First-principles data

Crystal, System, Functional, Remark, "Carbon-hafnium distance in the transition-state geometry, for the bond that forms [Å]", "Aluminum-fluorine distance in the transition-state geometry, for the bond that forms [Å]", "r(Al-C) at the TS, bond broken [Å]", "r(F-Hf) at the TS, bond broken [Å]", Lower bound on the imaginary frequency of the transition state [cm^-1]
fluorinated monoclinic HfO₂(1̄11) surface at a F coverage of 18.3 nm⁻², "ligand transfer F* + Al(CH3)3 → CH3* + AlF(CH3)2, which hands CH3 to a top Hf atom (originally bonded to 5 F and 3 O), 1.31 nm^2 surface supercell", r²SCAN+rVV10, "the starting site has a lower form; the surface is metastable, as it has a lower form", 2.27, 1.76, 2.78, 2.12, 68